At the HSE06 hybrid DFT level, the (110) surface of La2InGe [Amm2] (9.4 Å film) (remark: doubtful: it includes the strain energy of another functional's geometry) shows a surface energy σ of 0.83 J/m2.
At the DFT (PBEsol) level, a (101̄0) slab of MgSc₂Hf [R3̄m, no. 166] (3.7 Å film) (remark: doubtful: a label or description may not fit the structure that was computed) shows a surface energy σ of 1.30 J/m2.